First-principles data

monoclinic BiSbGa2Te6 (Pm, no. 6), freestanding sheet, number of layers: 2 | SevenNet-0+D3(BJ) (machine-learned potential) | cleavage energy: 0.35 J/m²
TaWSSe3 (P3m1), Fe substituting for W, 1 in 4 | r2SCAN (remark: doubtful: it includes the strain energy of another functional's geometry) | substitution energy: 2.38 eV
tetragonal KBiAlTaO6 (P4mm, no. 99) | MACE-MPA-0+D3(BJ) (machine-learned potential) | volume: 12.0 Å³ per atom
trigonal Au5CuSn6 (P-3m1, no. 164) | LDA | density of states within about 0.4 eV of the Fermi level: 0.359 states/eV per atom